ordered KHgAs0.5Sb0.5(11-20) surface in P3m1, #156, 9.3 Å film by r2SCAN → electron affinity 2.92 eV
BiSbTe3, sheet by r2SCAN (remark: doubtful) → electron affinity 4.34 eV
Cl4K2O2Os(101) surface in I4/mmm, #139, 16.3 Å film by r2SCAN → electron affinity 4.36 eV
ordered BaSe0.5Te0.5(100) surface in Pmmn, #59, 11.9 Å film by HSEsol → electron affinity 2.26 eV
lithium aluminum selenide (LiAlSe2) in Pna2_1, #33, (010) surface plane, 16.5 Å film by PBEsol → electron affinity 3.28 eV
LaAgO in P4/nmm, (100) surface, 6.0 Å film by HISS+SOC → electron affinity 2.03 eV
ordered Si0.5Ge0.5(010) surface in Pnnm, #58, 11.8 Å film, hydrogen-capped by LDA → electron affinity 3.42 eV
MgO3V(010) surface in Cmcm, #63, 5.1 Å film by r2SCAN → electron affinity 3.24 eV